Simulation summary

We ran GGA-PBEsol on V_Ta^0 (5-fold site) in Ta2TiC2Si [I4mm] (cell size N_atoms = 30) and found that its density of states within about 0.4 eV of the Fermi level is 0.412 states/eV per atom.

When HfZr2TiSi8 [Amm2] is calculated with HSE, the bulk modulus is 138 GPa.

We ran GGA-PBEsol on Sc3AlTe6 [R-3] and found that its bulk modulus is 39 GPa.

We ran PBEsol+D3 on Sr4SeSI4 [C2/m] (remark: doubtful: it includes the strain energy of another functional's geometry) and found that its formation energy is -2.07 eV per atom.

When a free-standing 2D crystal of HgPtCl6 [C2/m] (3-layer slab) is calculated with HSE06+D3, the electron affinity is 5.13 eV.

We ran optB88-vdW on a (100) film of ZrIrSi (about 13 Å thick, with Pb for the outermost Si) and found that its work function is 4.09 eV.

When the (110) surface plane of MgIr4 [I4/m] (4.3 Å thick film) is calculated with HSEsol (remark: doubtful: it includes the strain energy of another functional's geometry), the surface energy is 3.19 J/m².

We ran SevenNet-l3i5 (machine-learned potential) on Bi_V in Hf2TiV2S10 [P-3m1] (1-in-6 replacement) (remark: doubtful: it includes the strain energy of another functional's geometry) and found that its substitution energy is 1.95 eV.

We ran GGA-PBEsol on yttrium niobate (YNbO4) [P2/c] and found that its lowest optical phonon at the zone centre (negative if imaginary) is 142.7 cm⁻¹.

When Ag_Ni in L10 NiPt (with 25% silver) is calculated with HSE, the density of states within about 0.4 eV of the Fermi level is 0.313 states/eV per atom, the spin polarisation near the Fermi level is -23.78 %, the net spin moment of the cell is 4.757 μB and the largest spin moment on one atom is 1.386 μB.

We ran r2SCAN+D3(BJ) on a sheet of PdSe6I2 [P-1] (1 layer) and found that its electron effective mass is 1.07 electron masses.

When Be_Ga (site 3 of 4) in In4Ga4P3As5 [P3m1] (1-in-12 replacement) is calculated with SCAN+rVV10, the theoretical gap between filled and empty levels is 0.000 eV.

We ran GGA-PBEsol on Mo substituting for Sn in rock-salt SnSe [Fm-3m] (1 in 16) (remark: doubtful: the moment doesn't fit the electron count, so bands are partly filled on this k-mesh) and found that its theoretical gap between filled and empty levels is 0.000 eV.

We ran GGA-PBEsol on I_Se in Cd5Se2Te3 [Cm] (1-in-6 replacement) and found that its substitution energy is 0.80 eV.

We ran PET-OMAD-S (machine-learned potential) on the (100) surface plane of MgGaAs [C2] (11.1 Å thick film) and found that its surface energy is 0.51 J/m².

We ran GAM on a free-standing 2D crystal of Hf2S3Te (remark: doubtful) and found that its ionization energy is 5.08 eV.